UPt2Si2 (Fmmm), Nb_U defect, 1/6 substitution | BEEF-vdW (remark: doubtful: it includes the strain energy of another functional's geometry) | substitution energy E_sub: 1.63 eV
Ti5Rh4Pt (P4/mmm), (110) surface, 4.1 Å film | PBEsol | surface energy: 2.15 J m-2
aluminium diboride (AlB2) (P6/mmm), P_B defect, 1/48 substitution | HSE06 | density of states within about 0.4 eV of the Fermi energy: 0.118 states/eV per atom
TaMoRh3Co3 (P-6m2), neutral Rh-on-Co antisite, 24-atom cell | PBEsol | average nearest-neighbor outward relaxation at the defect site: 0.029 Å | maximum host-atom displacement Δr_max: 0.048 Å
LaFeIrSi2 (I-4m2) | PBEsol | enthalpy of formation: -0.88 eV/atom
Ge5Si (C2/m), (100) surface, 11.9 Å film, hydrogen-capped | HSEsol | CBM depth below vacuum: 3.17 eV
Ag6ZnGa (P4/mmm), Zn_i^{×} defect, 32-atom host supercell, chemical potentials taken from the elemental phases | r²SCAN+D4 | formation energy E_f: 1.72 eV
Ga4Al2N3P3 (P2), V_N^{×} defect (next to 2 Al and 2 Ga), 24-atom host supercell | HSE06 | calculated E_gap (HOMO-LUMO): 0.000 eV
Pt3TeS5 (Cm), sheet, 1 layer | r²SCAN+D3(BJ) | calculated direct band gap: 1.494 eV
Ni4Zn (I4/m), (110) surface, 11.7 Å film | vdW-DF2 (remark: doubtful: it includes the strain energy of another functional's geometry) | surface energy: 2.00 J m-2
CoNi3Al3 (Imm2) | MACE-MPA-0 (machine-learned potential) | Voigt–Reuss–Hill shear modulus: 58.70 GPa | polycrystalline Young's modulus (Hill): 156.1 GPa | polycrystalline Poisson's ratio ν (Hill average): 0.329 | polycrystalline P-wave velocity: 6.117 km s⁻¹ | S-wave velocity of the polycrystalline material: 3.085 km s⁻¹ | Debye temperature from elastic constants: 447.9 K
Cu2ZnSiS2Se2 (C2) | PET-OMat-S (machine-learned potential) | incompressibility: 72 GPa
Hf3Ir3GaGe2(10-10) surface (P-62m), 16.9 Å thick film | PBEsol | vacuum work function: 4.13 eV
TiI2O7 (Cmc2_1), V_I^{×} defect, 40-atom host supercell | HSE06 | calculated width of the largest electronic gap close to EF: 2.826 eV | calculated E_gap (HOMO-LUMO): 2.826 eV | net spin magnetisation per cell: 1 μB | largest single-site spin moment (m_max): 0.347 μB
MgZn5S5Se (Cm), neutral S interstitial, 36-atom cell | HSE06 | calculated width of the largest electronic gap close to EF: 2.612 eV | calculated E_gap (HOMO-LUMO): 2.612 eV
dicopper oxide (Cu2O) (P4_32_12), (100) slab, 3.7 Å thick film | HISS (remark: doubtful: a label or description may not fit the structure that was computed) | calculated direct band gap: 1.950 eV; vs observed: bulk Cu2O (Pn-3m): band gap 2.1 eV (direct)